DFT results

rev-vdW-DF2 gives Bi_ad on free-standing ML 2H-MoS2 (remark: not checked against measurements) a binding energy of the free neutral atom to the sheet (positive if bound) of 0.42 eV.

HSE06 hybrid DFT gives an adatom of F on free-standing monolayer 2H-MoSe2 (remark: not checked against measurements) a binding energy of the free neutral atom to the sheet (positive if bound) of 1.25 eV.

HSE06 hybrid DFT predicts that F_ad on free-standing ML 2H-MoTe2 (remark: not checked against measurements) has a binding energy of the free neutral atom to the sheet (positive if bound) of 1.92 eV.

rev-vdW-DF2 predicts that a lone Au adatom on free-standing Cairo-pentagonal monolayer PdSe2 (remark: depends on the cell's size; not checked against measurements) has a binding energy of the free neutral atom to the sheet (positive if bound) of 1.73 eV.

rev-vdW-DF2 predicts that the in-layer S interstitial defect in free-standing ML 1T-PtS2 (remark: depends on the cell's size; the same atoms are lower as another defect; not checked against measurements) has a binding energy of the free neutral atom to the sheet (positive if bound) of 0.00 eV.

HSE06 hybrid DFT gives an adatom of Co on free-standing monolayer 2H-WSe2 (remark: not checked against measurements) a binding energy of the free neutral atom to the sheet (positive if bound) of 0.62 eV.

rev-vdW-DF2 gives a single gallium atom adsorbed on a suspended GaTe monolayer (remark: not checked against measurements) a binding energy of the free neutral atom to the sheet (positive if bound) of 1.30 eV.

HSE06 hybrid DFT predicts that the in-layer Co interstitial defect in free-standing ML 1T-PtSe2 (remark: depends on the cell's size; not checked against measurements) has a binding energy of the free neutral atom to the sheet (positive if bound) of 2.15 eV.